tetragonal ScZrFeRh [P4mm, no. 99] by r2SCAN meta-GGA -> nearest neighbours (Zr–Fe) 2.70 Å, nearest neighbours (Sc–Fe) 2.78 Å, nearest neighbours (Sc–Rh) 2.80 Å
La4AuO7 [C2/m] by r2SCAN meta-GGA -> electrons per atom (filled shells, La 5d) 1.2, band centre from the Fermi level (filled shells, La 5d) -4.35 eV, electrons per atom (filled shells, La 4f) 0.2, band centre from the Fermi level (filled shells, La 4f) -3.49 eV, electrons per atom (filled shells, Au 5d) 9.1, band centre from the Fermi level (filled shells, Au 5d) -5.31 eV